First-principles data

r²SCAN predicts that NdNb3O9 (space group #33) (remark: 4f moments left out) has a magnetic moment of 0.0 Bohr magnetons per atom.
r²SCAN predicts that AgMg2AlS4 (space group I-4) has a magnetic moment of 0.0 Bohr magnetons per atom.